According to MACE-MPA-0 (machine-learned potential), CrZn4 [I4/m] has a G_H of 26.08 GPa, a Young's modulus (Voigt–Reuss–Hill average) of 70.23 GPa, an elastic tensor component C11 of 103.9 GPa, an elastic tensor component C12 of 55.05 GPa, an elastic tensor component C13 of 68.13 GPa and an elastic tensor component C33 of 95.35 GPa. According to HSE06, a neutral N interstitial in YHf5N6 [C2/m] (36-atom cell, from the pure elements) (remark: doubtful: it includes the strain energy of another functional's geometry) has a defect formation enthalpy ΔH_f of 2.43 eV. At the rVV10 level, the Rh2CoSb(100) surface [I4/mmm] (t_film = 7.9 Å) shows a work function of 4.78 eV. According to MACE-MPA-0 (machine-learned potential), a substitutional Ni impurity at the Ge site in Ti5Ge3 [P63/mcm] (on 1 of 12 sublattice sites) has a substitutional energy of 1.44 eV. According to r2SCAN, a substitutional As impurity at the Si site (site 6 of 11) in SnSi11 [Pm] (on 1 of 22 sublattice sites) has an a of 6.828 Å, a b-axis length of 3.913 Å, a cell parameter along the c axis of 9.547 Å, an avg. dopant–NN distance (4 neighbors) of 2.463 Å and a ΔV/V (per-atom volumes) of 0.207 %. At the LDA level, the NiSnSb(010) surface [Pmn21] (t_film = 10.9 Å) shows a work function of 4.59 eV. According to AM05, Zr2Nb3Fe [R-3m] has an electronic density of states near the Fermi level (within about 0.4 eV) of 0.957 states/eV per atom. According to r2SCAN+SOC, the (100) surface of Pt7SnSb2 [I4/mmm] (7.9 Å film) (remark: doubtful: it includes the strain energy of another functional's geometry) has a surface energy of 1.30 J m⁻². At the r2SCAN level, the Mg2RhNiSb2(010) surface [Ibam] (t_film = 12.4 Å) shows a work function of 3.83 eV. According to PET-MAD-S 1.6 (machine-learned potential), HfNbWC3 [P3m1] has an elastic tensor component C44 of 202.7 GPa, a Poisson's ratio from the Hill-averaged bulk and shear moduli of 0.255, a longitudinal wave speed c_L in a polycrystal of 6.332 km/s, a shear sound speed (polycrystalline) of 3.631 km/s and a Debye characteristic temperature from elastic data of 535.5 K. At the r2SCAN level, a neutral Au-on-Se antisite in Cs5AuO2Se [P4/mmm] (36-atom cell) shows an average outward relaxation of the first-neighbor shell around the defect of 0.149 Å and a maximum host-atom displacement Δr_max of 0.197 Å. At the PBEsol level, ZnSi2O5 [Cmcm] shows a G_H of 73.76 GPa, a Young's modulus (Voigt–Reuss–Hill average) of 196.2 GPa, a Poisson's ratio from the Hill-averaged bulk and shear moduli of 0.330, a longitudinal wave speed c_L in a polycrystal of 8.181 km/s and a shear sound speed (polycrystalline) of 4.123 km/s. According to BEEF-vdW, the neutral Hf self-interstitial in Hf2ZnC [P21/m] (32-atom supercell, referenced to the pure elements) (remark: doubtful: it includes the strain energy of another functional's geometry) has a defect formation enthalpy ΔH_f of 2.81 eV. According to r2SCAN+rVV10, the (110) surface of TiAu2Al [P4/mmm] (8.6 Å film) (remark: doubtful: it includes the strain energy of another functional's geometry) has a surface energy of 1.41 J m⁻². At the PET-OMat-S (machine-learned potential) level, BaFeCoP2 [I-4m2] (remark: without LO-TO splitting) shows a top zone-centre optical mode of 461 cm-1. At the HSE06 level, the CaPdBi(100) surface [Pnma] (t_film = 3.7 Å) (remark: doubtful) shows a work function of 3.43 eV. According to HSE06, K2Cd2F2BrCl3 [Pm] has a volume per atom of 27.9 Å^3/atom. According to HSE06, the KAlTi2O6(110) surface [C2/c] (t_film = 13.5 Å) has a mean nearest-neighbour distance of 1.862 Å, a height difference between the highest and lowest nuclei in the film of 13.07 Å and a shortest nearest-neighbor distance of 1.732 Å. According to PBEsol0, a substitutional Pt impurity at the Ta site in pyrochlore Ca2Ta2O7 (on 1 of 8 sublattice sites) (remark: doubtful: the k-mesh, or the interpolation on it, may be too coarse) has a calculated HOMO-LUMO gap of 0.186 eV. According to DD-RSH-CAM, CsH4MnO2F4 [C2/c] (remark: doubtful) has a calculated max. energy gap near E_F of 9.003 eV. At the r2SCAN level, a neutral Ir vacancy in Ca2IrB [R3m] (28-atom cell) shows an average outward relaxation of the first-neighbor shell around the defect of 0.365 Å and a maximum host-atom displacement Δr_max of 0.367 Å. At the r2SCAN level, Ti2Au3 [P4/nmm] shows a magnetic moment per atom of 0.10 μB per atom. According to HLE17, Gd2SiO5 [P21/c] has a maximum spin magnetic moment on a single atom of 6.660 Bohr magnetons. According to r2SCAN, a substitutional W impurity at the Cr site in VCr2Mn3 [P4/mmm] (on 1 of 8 sublattice sites) has an a of 2.831 Å, a cell parameter along the c axis of 8.503 Å, an avg. dopant–NN distance (8 neighbors) of 2.495 Å and a ΔV/V (per-atom volumes) of 1.959 %. According to HSE12s, a substitutional Fe impurity at the Rh site (14-fold site) in Sc3RhPt3 [R-3] (on 1 of 4 sublattice sites) has an electronic density of states near the Fermi level (within about 0.4 eV) of 0.448 states/eV per atom, a spin polarisation near the Fermi level of -1.15 %, a net spin magnetization integrated over the cell of 3.812 Bohr magnetons and a maximum spin magnetic moment on a single atom of 3.768 Bohr magnetons. At the r2SCAN level, a substitutional Bi impurity at the Ge site in Na2GeHfSe4 [P2/m] (on 1 of 4 sublattice sites) shows an a of 7.007 Å, a b-axis length of 3.939 Å, a cell parameter along the c axis of 7.204 Å, an avg. dopant–NN distance (6 neighbors) of 2.887 Å and a ΔV/V (per-atom volumes) of 1.371 %. At the HSE06 level, the (110) surface of CaZr4Zn5 [P4/mmm] (9.5 Å film) shows an electronic density of states near the Fermi level (within about 0.2 eV) of 0.550 states/eV per atom. At the HISS level, the CsBH4(110) surface [F-43m] (t_film = 12.8 Å) shows an electron affinity of 0.84 eV. According to PET-OMAD-S (machine-learned potential), the Y3PtAl3Si2(10-10) surface [P-62m] (t_film = 11.8 Å) has a surface energy of 1.28 J m⁻². According to HSE06, a substitutional Cl impurity at the P site in Pd5ZnP [P4/mmm] (on 1 of 4 sublattice sites) has a substitutional energy of 3.32 eV. At the HSE06 level, the V3Mo8(100) surface [C2/m] (t_film = 4.7 Å) shows a calculated band gap of 0.00 eV. At the SG4 level, the UWC2(001) surface [Pnma] (t_film = 5.5 Å) (remark: doubtful: it includes the strain energy of another functional's geometry) shows a surface energy of 3.52 J m⁻².